First-principles data

compound & space group & case & method & remark & substitutional energy [eV] \\
\hline
Pb2ZrTiO6 & R3m & Au substituting for Pb (site 2 of 2), 1 in 8 & r2SCAN+rVV10 & - & 4.37 \\
Ni2AuSn4 & R-3m & Ag substituting for Ni, 1 in 8 & AM05 & doubtful: it includes the strain energy of another functional's geometry & 1.07 \\
MnGdCsSe$_{3}$ & Cmcm & Se-site Sb (next to 2 Mn), 1-in-18 replacement & PET-OMat-S (machine-learned potential) & not the ground state & 2.27 \\
β-AlAgO$_{2}$ & - & Ag-site Na, 1-in-8 replacement & HSE06 & - & -2.78 \\